formula  space group  theory  result
Ti2W13Mn  R-3m  r2SCAN  largest atomic moment 2.34 μB; magnetisation 0.05 T; size of the spin polarisation at Fermi level 25 %; lead of parallel spins over the best other order 9 meV per magnetic atom
ReTi2LaBaKO9  P3m1, No. 156  HSE06  largest atomic moment 1.30 μB; magnetisation 0.00 T; lead of parallel spins over the best other order -98 meV per magnetic atom
CrNbHf2C4  R-3m, No. 166  r2SCAN  largest atomic moment 2.03 μB; magnetisation 0.00 T; size of the spin polarisation at Fermi level 0.00 %; lead of parallel spins over the best other order -56 meV per magnetic atom
MnCs2Br4  P42/nnm, No. 134  r2SCAN  largest atomic moment 4.34 μB; magnetisation 0.00 T; lead of parallel spins over the best other order -0.9 meV per magnetic atom